{"formula": "Ag2Cu", "sg": "P4/nmm", "case": "(101) face, film thickness 8.2 Å", "xc": "DFT (r2SCAN)", "work function [eV]": 4.3}
{"formula": "Mg2HfO4", "sg": "I41/amd", "case": "neutral Mg on the Hf site (Mg_Hf), supercell size: 28 atoms", "xc": "SCAN", "net spin moment of the cell [μB]": 2, "largest spin moment on one atom [μB]": 0.382}
{"formula": "TiCoAs", "sg": "Pnma", "case": "Nb at the Ti position (Nb_Ti), 1-in-8 replacement", "xc": "SevenNet-0 (machine-learned potential)", "substitution energy [eV]": 0.8}
{"formula": "Cu8Ge", "sg": "I4/mmm", "xc": "r2SCAN+SOC", "remark": "doubtful: it includes the strain energy of another functional's geometry", "formation energy [eV per atom]": 0.0}
{"formula": "CaLa2Pt2PdSn3", "sg": "Amm2", "case": "(110) face, film thickness 7.9 Å", "xc": "r2SCAN+SOC", "remark": "doubtful", "density of states within about 0.2 eV of the Fermi level [states/eV per atom]": 0.496}
{"formula": "NbW", "sg": "Cmmm", "case": "(010) face, film thickness 11.3 Å", "xc": "rMS-RPBEl", "surface energy [J/m²]": 2.8}
{"formula": "Sc8BiSbTe6", "sg": "Fmm2", "xc": "DFT (r2SCAN)", "volume [Å³ per atom]": 26}
{"formula": "InCdBr3", "sg": "Pnma", "case": "Te substituting for Br (2-fold site), 1 in 24", "xc": "hybrid DFT (HSE06)", "calculated widest gap near the Fermi level [eV]": 1.346, "calculated gap between filled and empty levels [eV]": 1.202, "net spin moment of the cell [μB]": 1, "largest spin moment on one atom [μB]": 0.272}